Calculated properties

compound & case & theory & remark & equilibrium charge state at E$_F$ = E$_{VBM}$ of Si [e] & stable charge q with the Fermi energy at the bottom of the Si conduction band [e] \\
\hline
interstitial H in the Si$_3$N$_4$/Si(111) interface region & 1.3 Å inside a-Si$_3$N$_4$ from interface 2, N coordination number 1 (q = +1) and 1 (q = -1) & HISS & one site in one model; shallow levels aren't counted; its rebonding leaves an atom further out short of a bond; the H stays a proton, with its electrons on the stack's own atoms & 1 & -1 \\
interstitial H in the Si$_2$N$_2$O/Si(001) interface region & z = 0.1 Å into a-Si$_2$N$_2$O (z = 0 at interface 2), nearest bonded atoms 1 N at q = +1 and 1 Si at q = -1 & HSE06 & one site in one model; shallow levels aren't counted; its depth differs with its charge & 1 & -1 \\
an O vacancy near the interface of HfO2/SiO2 on Si(001) & 3.6 Å into the amorphous HfO2 from interface 3, the second interface of SiO2 with HfO2, at a site bonded to 3 Hf & TASK & one site in one model; shallow levels aren't counted; a lower structure may be missing & 2 & 0.00 \\
an O vacancy with added 2 H near the interface of HfO2 on Si(001) & 2.7 Å into the amorphous HfO2 from interface 1, the upper (001) face of Si against HfO2 & r2SCAN & one site in one model; shallow levels aren't counted & 2 & 0.00 \\